First-principles data

ωB97M-V//r2SCAN+rVV10 gives the reaction O-Co(C5H5)* + iPrOH → O-Co(OiPr)* + CpH (co-reactant's ligand exchange; following O-H* + CoCp2 → O-Co(C5H5)* + CpH; the grafted Co is bonded to one O and one OH of the surface) on hydroxylated (101) surface of α-cristobalite SiO2, 4.9 OH nm⁻², all single silanols (1.63 nm² cell) (remark: r2SCAN+rVV10 missed its lab check on barriers; a second program differs on some of this step's energies; the reference surface isn't in its lowest form; the reference surface relaxed to a lower form) a transition-state energy relative to the adsorbed state of 1.24 eV, a TS energy vs. separated reactants of 0.26 eV, an Eb,rev from an intermediate state of 0.76 eV and an energetic span δE, max(Ej − Ei) with state j after state i, desorption included of 1.49 eV.
RPBE//r2SCAN+rVV10 predicts that the reaction AlCl3 → AlCl2* + Cl* (dissociative adsorption) on clean Si(100) with a buckled-dimer p(2×2) reconstruction (1.18 nm² cell) (remark: r2SCAN+rVV10 missed its lab check on barriers; a lower path may exist; the saddle may be that of another motion) has a transition-state energy above the adsorbed reactants of 0.44 eV, an energy of the transition state with respect to the infinitely separated reactants of -0.94 eV and a ΔE‡_rev of 0.24 eV.
RPBE//r2SCAN+rVV10 predicts that the etch step (*N)3Si(NH2) + HF(g) + NH3(g) → (*N)3SiF + NH3(g) + NH3(g) (HF replacing NH2, with NH3 as the proton's relay) on Si3N4 (amorphous, surface NH2: 4.3 nm⁻², surface NH: 4.3 nm⁻²) (at the Si that starts bonded to N at 1.72, N at 1.75, N at 1.77 and N at 1.77 Å, whose 1.72 Å bond breaks, 1.16 nm² cell) (remark: r2SCAN+rVV10 missed its lab check on barriers; its edge-sharing tetrahedra may be unusually reactive; one patch of a glass that a learned potential made; one site of one small amorphous model; the barrier may be largely the molecule's release from another site; the surface is metastable, as it has a lower form) has an intrinsic activation barrier (referenced to the adsorbed reactants) of 1.41 eV.
PBE0-D3(BJ) on r2SCAN+rVV10 geometries gives the reaction La-O + H2 → La-H + H-O of one molecule with one La-O bond in vitreous La2Si2O7 (at one 2.43 Å bond picked as typical, with the attacked La bonded to 8 O, and the leaving O to 1 Si and 2 La at angles of 108° and 157° to the bond) (remark: barely checked against measurements; a learned potential made the glass; other bonds change too; probably about 0.2 eV too low, to judge by coupled cluster on molecules; the search is unsure in glasses with a metal; includes the molecule's move from another atom, where it may react more easily; the attacked bond doesn't fully break) a barrier to reaction from the molecule's energetically most favourable state beside the bond of 1.41 eV.
RPBE//r2SCAN+rVV10 gives the reaction Br* + H* → HBr(g) (recombinative desorption) at facing atoms of two dimer rows (Si-Br and Ge-H) on 2×1-reconstructed Si(001) with all other surface sites terminated by H (2.36 nm² cell) (remark: r2SCAN+rVV10 missed its lab check on barriers; no saddle was found) a reaction barrier of 2.51 eV.
RPBE//r2SCAN+rVV10 predicts that the reaction F* + H* → HF(g) (recombinative desorption) at an adatom and the nearest rest atom (Ge-F and Ge-H) on otherwise clean Ge(111)-2×2 with adatoms (1.66 nm² cell) (remark: r2SCAN+rVV10 missed its lab check on barriers) has a ΔE‡ of 1.29 eV and a barrier for the back reaction of the adsorbed products of 0.67 eV.
RPBE//r2SCAN+rVV10 predicts that the reaction SiH4(g) + H* → SiH3* + H2(g) (exchange with a surface group; the molecule's Si atom gives one of its own H atoms to the leaving group, and takes the surface's) at a surface Sn atom next to Ge on H-terminated Ge(001)-(2×1) (2.56 nm² cell) (remark: not checked against measurements; a lower path may exist) has a transition-state energy relative to the adsorbed state of 2.20 eV, a TS energy vs. separated reactants of 2.36 eV, a barrier for the back reaction of the adsorbed products of 2.53 eV and an energetic span δE, max(Ej − Ei) with state j after state i, desorption included of 2.36 eV.
r2SCAN+rVV10 predicts that the reaction Cl* + SiMe3* → SiMe3Cl (ligand's removal by a reducing agent's fragment; following SiMe3Cl → SiMe3* + Cl*; the grafted Si is bonded to three Ta of the surface) on unpassivated Ta(110) surface (1.23 nm² cell) (remark: not checked against measurements) has a ΔE‡ of 2.34 eV, a barrier for the back reaction of the adsorbed products of 0.20 eV and an energetic span δE, max(Ej − Ei) with state j after state i, desorption included of 3.05 eV.